First-principles data

| Crystal | Symmetry | Case | Method | Remark | Mean Fermi velocity [×10⁵ m/s] |
|---|---|---|---|---|---|
| GaCuZr | P63/mmc, no. 194 | r2SCAN lattice parameters and atomic positions | r2SCAN + spin-orbit coupling | the lattice has imaginary phonons at 295 K in one or more functionals | 4.43 |
| A15 GaNb3 | - | r2SCAN lattice parameters and atomic positions | PBEsol | the lattice has imaginary phonons at 295 K in one or more functionals | 3.03 |
| ordered Mg0.625Hg0.375 | P63/mcm, no. 193 | r2SCAN lattice parameters and atomic positions | LAK | - | 10.1 |
| PtMg3 | P63/mmc, no. 194 | r2SCAN lattice parameters and atomic positions | r2SCAN | - | 8.05 |
| PdH (palladium hydride) | Fm-3m, no. 225 | r2SCAN lattice parameters and atomic positions | HSE06 | the lattice has imaginary phonons at 295 K in one or more functionals | 10.4 |
| FeAl6 | Cmcm | r2SCAN structure, axes b < a < c | r2SCAN | - | 4.90 |
| ScZn2 | P63/mmc | r2SCAN structure | LAK | - | 3.24 |
| RuSb | Pnma, no. 62 | structure optimized with r2SCAN, axes chosen so that c > a > b | r2SCAN | - | 3.65 |
| B2 GaIr | - | r2SCAN lattice parameters and atomic positions | HSE06 | - | 9.55 |
| ThCr2Si2-type Ir2LaSi2 | - | r2SCAN lattice parameters and atomic positions | r2SCAN + spin-orbit coupling | - | 6.29 |
| Y3SnC | Pm-3m | r2SCAN structure | LAK | - | 4.55 |
| Ir3La7 | P63mc, no. 186 | r2SCAN lattice parameters and atomic positions | HSE06 | - | 2.50 |
| Pd2Be | I4/mmm | r2SCAN structure | PBEsol | - | 8.67 |
| TaRuTe4 | Pmn21 | r2SCAN structure, axes a < b < c | PBEsol | without dispersion, so weakly bound layers or chains may lie too far apart | 2.57 |
| Ni4YSi | Cmmm, no. 65 | r2SCAN cell and atomic positions, with b > a > c | r2SCAN + spin-orbit coupling | - | 4.40 |
| Ag2Y | I4/mmm, no. 139 | r2SCAN lattice parameters and atomic positions | HSE06 | - | 8.03 |
| AlSrGe | P-6m2, no. 187 | r2SCAN lattice parameters and atomic positions | HSE06 | the lattice has imaginary phonons at 295 K in one or more functionals | 7.23 |
| LuRuGe | Pnma | r2SCAN structure, axes b < a < c | r2SCAN | - | 3.23 |
| Ni2TaTe3 | P21/m, no. 11 | structure optimized with r2SCAN, axes chosen so that c > a > b | r2SCAN + spin-orbit coupling | without dispersion, so weakly bound layers or chains may lie too far apart | 3.10 |
| YTe2 | P4/nmm, no. 129 | r2SCAN lattice parameters and atomic positions | HSE06 | without dispersion, so weakly bound layers or chains may lie too far apart | 15.2 |
| InNi2Y2 | P4/mbm, no. 127 | r2SCAN lattice parameters and atomic positions | r2SCAN | - | 4.51 |
| CuScGe | P-62m, no. 189 | r2SCAN lattice parameters and atomic positions | PBEsol | - | 3.80 |
| A15 PtMo3 | - | r2SCAN lattice parameters and atomic positions | PBEsol | the lattice has imaginary phonons at 295 K in one or more functionals | 4.44 |
| ScSn2 | I41/amd | r2SCAN structure | LAK | - | 6.39 |